{"formula": "grain boundary diffusion of Cl in bcc Mo along the Σ5(210)[001] symmetric tilt boundary", "xc": "r²SCAN", "remark": "this method missed its lab check; may depend on the cell's width", "energy of substitutional Cl paired with an Mo-site vacancy, relative to the lowest-energy Cl state there [eV]": 0.77}